At the HSEsol level, TlBa6Lu2Ta3O18 (space group I4/m) shows an energy of formation of -3.12 eV/atom.